Calculated properties

Within rVV10, Zr5SSe9 (P3m1) (-2% isotropic strain within the (0001) plane) is found to have a V/N of 25.0 A^3/atom.